near-interfacial V_O defect with one N atom added, a-SiO2 on a-InGaZnO4, model #2, distance from interface 2 into the amorphous InGaZnO4: 1.3 Å; HSE06 hybrid DFT (remark: one site in one model; includes a wider rearrangement of the stack; this method missed its lab check); E(+3/+2) − EV, with EV of amorphous InGaZnO4 1.58 eV
O-deficient site (V_O) with added S close to the a-Al2O3/a-InGaZnO4 interface, distance from interface 1 into the amorphous Al2O3: 1.2 Å; HSE06 hybrid DFT (remark: one site in one model; this method missed its lab check); E(+2/0) − EV, with EV of amorphous InGaZnO4 1.18 eV